When VO(AsO4) (P21/c) is calculated with r2SCAN, the formation energy is -1.86 eV per atom.